{"compound": "Ti₂HoLaO₅S₂", "space_group": "No. 107", "method": "r2SCANh", "density [g/cm^3]": 5.35}